Computed values

| compound | case | method | remark | Hf–Cl distance between the reacting atoms in the transition state [angstrom] | Hf–Ru distance between the reacting atoms in the transition state [angstrom] | Cl–Ru distance between the reacting atoms in the transition state [angstrom] |
|---|---|---|---|---|---|---|
| clean (0001) surface of ruthenium | reaction HfCl4 → HfCl3* + Cl* at a full inhibitor layer of diethyl sulfide (bound by Et2S → C2H5S* + C2H5*; 2.5 per nm²), less one molecule per cell,, 1.57 nm² of surface per supercell | r2SCAN+rVV10 | an unconfirmed saddle | 3.47 | 3.13 | 3.76 |